Simulation summary

Calculations on monoclinic NaV11Ga8C4 in No. 5 (no spin) with r²SCAN yield a formation energy from the elements of -0.32 eV atom⁻¹.

With r2SCAN+rVV10, we obtain for CsCl-type RuSi in Pm-3m a formation energy from the elements of -0.67 eV atom⁻¹. In the lab, RuSi (phase not stated) shows a formation enthalpy of -15.9 kcal/mol (298 K).

Calculations on orthorhombic AcNi2Ge in No. 62 with r²SCAN yield a formation energy from the elements of -0.45 eV atom⁻¹.

With r²SCAN, we obtain for orthorhombic terbium manganite in No. 62 a formation energy from the elements of -3.05 eV atom⁻¹.

Calculations on tetragonal FeIrO4 in No. 109 with r2SCAN+rVV10 yield a formation energy from the elements of -1.22 eV atom⁻¹.

Calculations on rhombohedral Sr3Sc4O9 in No. 146 with r²SCAN yield a formation energy from the elements of -3.52 eV atom⁻¹.

Calculations on Al2GeS in I-42d with r²SCAN yield a formation energy from the elements of -0.51 eV atom⁻¹.

With r²SCAN, we obtain for FeCoSi2 in P21 a formation energy from the elements of -0.39 eV atom⁻¹.

Calculations on monoclinic Y4Mg3Pt2 in No. 10 with r²SCAN yield a formation energy from the elements of -0.67 eV atom⁻¹.

With r²SCAN, we obtain for orthorhombic V20FeSi4C7 in No. 35 a formation energy from the elements of -0.51 eV atom⁻¹.

Calculations on triclinic Mg16Sn8Ge8AsP31 in No. 1 with r2SCANh yield a formation energy from the elements of -0.41 eV atom⁻¹.

With r²SCAN, we obtain for triclinic Zn6VO4(PO4)3 in No. 1 a formation energy from the elements of -2.13 eV atom⁻¹.

Calculations on monoclinic SrPt(PO4)2 in No. 12 with r2SCAN+rVV10 yield a formation energy from the elements of -2.25 eV atom⁻¹.

Calculations on orthorhombic GeSb2O5 in No. 36 with HSE06 yield a formation energy from the elements of -1.38 eV atom⁻¹.

With r²SCAN, we obtain for hP12-tungsten diboride a formation energy from the elements of -0.33 eV atom⁻¹.

Calculations on tetragonal Mn3Ga4 in No. 123 with r²SCAN yield a formation energy from the elements of -0.14 eV atom⁻¹.